Simulation summary

* FeNi2 (space group Fd-3m): DFT (LDA) volume 10.8 A^3/atom
* gallium selenide, 2D sheet: DFT-PBE E_vac − E_CBM 4.00 eV